Computed values

PBEsol predicts that Ba₂Sb₂O₇ [Cmcm] has a volume of 15.0 Å^3/atom.